Simulation summary

| crystal | symmetry | system | theory | result |
|---|---|---|---|---|
| ordered Ba₀.₅Ca₀.₅Mg₂Bi₂ | Cmme | - | r2SCAN+D3(BJ) | direction-averaged hole mass mh (harmonic mean) 0.265 mₑ |
| LiSeAsS | Cm | +1% biaxial strain in the (100) plane | PBEsol+D3(BJ) | computed Eg 0.63 eV |
| IAtCl₂ | P1̄ | at 1.5 GPa | ωB97X | computed minimum direct energy gap 5.314 eV |
| γ-selenium(IV) oxide | - | - | r2SCAN+D3(BJ) | direction-averaged hole mass mh (harmonic mean) 2.697 mₑ |
| cubic sodium tantalum oxide | - | - | PET-OMat-S (machine-learned potential) | bulk modulus K 193 GPa |
| ordered Sc₀.₂₅Ga₀.₅In₀.₂₅N | Pmm2 | - | DFT (PBEsol) | photon energy at which the absorption coefficient reaches 10 μm⁻¹ 2.889 eV; reflectivity R(λ = 589 nm) 23.66 %; RI at 589 nm 2.873; extinction coefficient κ (λ = 589 nm) 0.231; RI at 193 nm 1.986; extinction coefficient κ (λ = 193 nm) 1.825 |
| Zr₅As₄ | P6₃/mcm | - | DFT (r2SCAN) | ΔEf -1.12 eV per atom |
| Co₂B (dicobalt boride) | I4/mcm | +2.4% biaxial strain in the (001) plane | DFT (PBEsol) | energy relative to the unstrained structure 14.28 meV atom⁻¹; average in-plane stress (tensile positive) 10.15 GPa |